Computed values

We ran r²SCAN on Ca₂MnRh₄P₃ (P4̄m2) and found that its atomic volume is 16 Å³ per atom.
We ran r²SCAN+rVV10 on Am2(C2O4)3·6H2O (P-1) and found that its nearest-neighbour H–O distance is 0.97 Å, its nearest-neighbour C–O distance is 1.24 Å and its nearest-neighbour Am–O distance is 2.42 Å.